Computed values

[PET-OMat-S (machine-learned potential)] GeSb2Te4 [R3m, rhombohedral], Au_Ge, substitution level 1/4 (remark: doubtful: it includes the strain energy of another functional's geometry): substitution energy = 0.3 eV
[GGA-PBEsol] NiTeSe [P3m1, trigonal], S_Te, substitution level 1/9: substitution energy = 0.0 eV
[vdW-DF] NbWS2Se2 [P-6m2, hexagonal], I_Se, substitution level 1/8 (remark: doubtful: it includes the strain energy of another functional's geometry): substitution energy = 0.8 eV
[PET-MAD-S 1.6 (machine-learned potential)] L21 ScCu2In, Pb_In, substitution level 1/8: substitution energy = 0.6 eV